First-principles data

- monoclinic K2NaUTe4 (space group P2/m): r2SCAN+rVV10 mean Bader charge (K) 0.79 e, mean Bader charge (Na) 0.85 e, mean Bader charge (U) 1.79 e, mean Bader charge (Te) -1.05 e
- orthorhombic YNi2Cu10 (space group Fmmm): r2SCAN mean Bader charge (Y) 1.78 e, mean Bader charge (Ni) -0.26 e, mean Bader charge (Cu) -0.13 e
- Ti6NiSb2 (space group P-62m): r2SCAN mean Bader charge (Ti) 1.02 e, mean Bader charge (Ni) -2.39 e, mean Bader charge (Sb) -1.86 e
- orthorhombic CaSbAs (space group Cmcm): r2SCAN+rVV10 mean Bader charge (Ca) 1.41 e, mean Bader charge (Sb) -0.54 e, mean Bader charge (As) -0.87 e
- monoclinic C15H11F3N2O2Pd (space group Cc): r2SCAN+rVV10 mean Bader charge (N) -1.31 e, mean Bader charge (H) 0.09 e, mean Bader charge (Pd) 0.73 e, mean Bader charge (C) 0.36 e, mean Bader charge (O) -1.24 e, mean Bader charge (F) -0.68 e
- MFM-300(V(III)) (C16H8O10V2): r2SCAN+rVV10 mean Bader charge (V) 2.04 e, mean Bader charge (H) 0.21 e, mean Bader charge (C) 0.42 e, mean Bader charge (O) -1.24 e
- tetragonal LaRh2Ge2 (space group I4/mmm): r2SCAN mean Bader charge (La) 1.57 e, mean Bader charge (Rh) -0.64 e, mean Bader charge (Ge) -0.15 e
- cubic YZn3Mn4O12 (space group Im-3): r2SCAN+U mean Bader charge (Y) 2.26 e, mean Bader charge (Zn) 1.38 e, mean Bader charge (Mn) 1.97 e, mean Bader charge (O) -1.19 e
- tetragonal PrRuGe (space group P4/nmm): r2SCAN mean Bader charge (Pr) 1.33 e, mean Bader charge (Ru) -0.69 e, mean Bader charge (Ge) -0.64 e
- monoclinic C4H11NO2 (space group P21/c): r2SCAN+rVV10 mean Bader charge (C) 0.35 e, mean Bader charge (H) 0.20 e, mean Bader charge (O) -1.22 e, mean Bader charge (N) -1.14 e
- monoclinic RbCaPSe4 (space group P21/m): r2SCAN+rVV10 mean Bader charge (Rb) 0.83 e, mean Bader charge (Ca) 1.52 e, mean Bader charge (P) 0.54 e, mean Bader charge (Se) -0.72 e
- orthorhombic K2AgCoF6 (space group Immm): r2SCAN+U mean Bader charge (K) 0.91 e, mean Bader charge (Ag) 0.86 e, mean Bader charge (Co) 1.93 e, mean Bader charge (F) -0.77 e
- triclinic MgAl2Si6O16 (space group P1): r2SCAN mean Bader charge (Mg) 1.77 e, mean Bader charge (Al) 2.59 e, mean Bader charge (Si) 3.36 e, mean Bader charge (O) -1.69 e
- tetragonal NbNi12Si3 (space group P4/mmm): r2SCAN mean Bader charge (Nb) 1.28 e, mean Bader charge (Ni) -0.21 e, mean Bader charge (Si) 0.40 e
- orthorhombic Sr2CaMoO6 (space group Pmmn): r2SCAN mean Bader charge (Sr) 1.65 e, mean Bader charge (Ca) 1.56 e, mean Bader charge (Mo) 2.90 e, mean Bader charge (O) -1.29 e
- KPbPS4 (space group Pnma): r2SCAN+rVV10 mean Bader charge (K) 0.85 e, mean Bader charge (Pb) 1.16 e, mean Bader charge (P) 1.62 e, mean Bader charge (S) -0.91 e
- Sr3P2S8 (space group P-3m1): r2SCAN mean Bader charge (Sr) 1.61 e, mean Bader charge (P) 1.82 e, mean Bader charge (S) -1.06 e
- TaFeRuPt (space group Pmmm): r2SCAN mean Bader charge (Ta) 1.47 e, mean Bader charge (Fe) 0.38 e, mean Bader charge (Ru) -0.58 e, mean Bader charge (Pt) -1.27 e
- monoclinic Ba2InGa2 (space group C2/c): r2SCAN mean Bader charge (Ba) 1.15 e, mean Bader charge (In) -0.61 e, mean Bader charge (Ga) -0.84 e
- AmZn3P3 (space group Cmcm): r2SCAN mean Bader charge (Am) 1.43 e, mean Bader charge (Zn) 0.65 e, mean Bader charge (P) -1.13 e
- tetragonal Y2Pt3AlSi4 (space group P-4m2): r2SCAN mean Bader charge (Y) 1.78 e, mean Bader charge (Pt) -2.19 e, mean Bader charge (Al) 1.86 e, mean Bader charge (Si) 0.29 e
- tetragonal Ce3Ni2B2N3 (space group I4/mmm): r2SCAN mean Bader charge (Ce) 1.75 e, mean Bader charge (Ni) -0.16 e, mean Bader charge (B) 0.42 e, mean Bader charge (N) -1.91 e
- hexagonal Y2Rh3Zn (space group P63/mmc): r2SCAN mean Bader charge (Y) 1.59 e, mean Bader charge (Rh) -1.07 e, mean Bader charge (Zn) 0.04 e
- orthorhombic Y2Pd4Al5 (space group Fmmm): r2SCAN mean Bader charge (Y) 1.74 e, mean Bader charge (Pd) -2.31 e, mean Bader charge (Al) 1.15 e